Calculated properties

Within PET-MAD-S 1.6 (machine-learned potential), Hg3SSe2 (space group P3m1) (-2.4% uniaxial strain along [11-20], other dimensions held) is found to have a lowest optical phonon at the zone centre (negative if imaginary) of 14.97 cm⁻¹.

Within Stillinger-Weber (force field), CdZnSeTe (space group I212121) (at 4 GPa) is found to have a lowest optical phonon at the zone centre (negative if imaginary) of 93.05 cm⁻¹.

SO<sub>2</sub> (space group C2/c, monoclinic) was studied in r²SCAN+D3(BJ), where its lowest optical phonon at the zone centre (negative if imaginary) equals -232.5 cm⁻¹.

Ge2STeSe2 (space group Cm) (on the lattice of Si2STeSe2) was studied in LDA, where its lowest optical phonon at the zone centre (negative if imaginary) equals 54.48 cm⁻¹.

Within PBEsol, Cu<sub>2</sub>SiSe<sub>3</sub> (space group Cc, monoclinic) is found to have a lowest optical phonon at the zone centre (negative if imaginary) of 50.42 cm⁻¹.

Ni<sub>2</sub>PtPd (space group P4/mmm, tetragonal) was studied in HSE06, where its lowest optical phonon at the zone centre (negative if imaginary) equals 128.8 cm⁻¹.

Within LDA, IrPtSi (space group F-43m, cubic) is found to have a lowest optical phonon at the zone centre (negative if imaginary) of 191.4 cm⁻¹.

NbMnRuIr (space group F-43m, cubic) (+1% biaxial (111) strain at constant perpendicular cell length) was studied in PET-OMat-S (machine-learned potential), where its lowest optical phonon at the zone centre (negative if imaginary) equals 152.1 cm⁻¹.

Within PBEsol, Li4IrO4 (space group C2/m) (remark: not the ground state) is found to have a lowest optical phonon at the zone centre (negative if imaginary) of -141.2 cm⁻¹.

TiIrHgAl (space group F-43m) was studied in rVV10, where its lowest optical phonon at the zone centre (negative if imaginary) equals 64.16 cm⁻¹.

ZnV<sub>2</sub>O<sub>6</sub> (space group Amm2, orthorhombic) (ε<sub>biax</sub> = +1% in the (001) plane) was studied in r2SCAN, where its lowest optical phonon at the zone centre (negative if imaginary) equals 46.90 cm⁻¹, its mean electronic relative permittivity equals 3.784 and its long-wavelength refractive index (mean over directions) equals 1.945.

Within PET-MAD-S 1.6+D3(BJ) (machine-learned potential), 3R-MoS2 (space group R3m) (-1% uniaxial strain along [1-100]) is found to have a lowest optical phonon at the zone centre (negative if imaginary) of 263.2 cm⁻¹.

Within r2SCAN, NbAuAl<sub>2</sub> (space group P4/mmm, tetragonal) (ε<sub>biax</sub> = -1% in the (100) plane) is found to have a lowest optical phonon at the zone centre (negative if imaginary) of 87.47 cm⁻¹.

Ti<sub>3</sub>Co<sub>2</sub>Cu (space group P4/mmm, tetragonal) (+3% biaxial (001) strain at constant perpendicular cell length) was studied in EAM (force field), where its lowest optical phonon at the zone centre (negative if imaginary) equals 115.7 cm⁻¹.

Within HSEsol, NbGa3 (space group I4/mmm) is found to have a lowest optical phonon at the zone centre (negative if imaginary) of 98.64 cm⁻¹.

CaZn3SeTeS2 (space group Pmm2) was studied in r2SCAN, where its lowest optical phonon at the zone centre (negative if imaginary) equals 45.98 cm⁻¹, its mean electronic relative permittivity equals 5.635 and its long-wavelength refractive index (mean over directions) equals 2.374.